Simulation summary

When Ga6N2P2SbAs in P1, no. 1 is calculated with r2SCAN-L, the density of states N(E) averaged over approximately EF ± 0.4 eV is 0.051 states/eV per atom. When CaRhSi in P4/nmm, no. 129 is calculated with SevenNet-0 (machine-learned potential), the volume is 20 Å³ per atom. We ran DFT (PBEsol) on TiAgIn in P63/mmc, no. 194 and found that its formation energy from the elements is -0.1 eV atom⁻¹. When Zr3SeS2 in R32, no. 155 is calculated with DFT (r2SCAN), the volumetric mass density is 6.184 g cm⁻³, the average nearest-neighbor distance is 2.665 Å, the cell parameter a is 6.060 Å, the unit-cell edge length c is 10.56 Å, the mean bond length at the S site for 6-fold coordination is 2.671 Å and the mean bond length at the Se site for 6-fold coordination is 2.695 Å.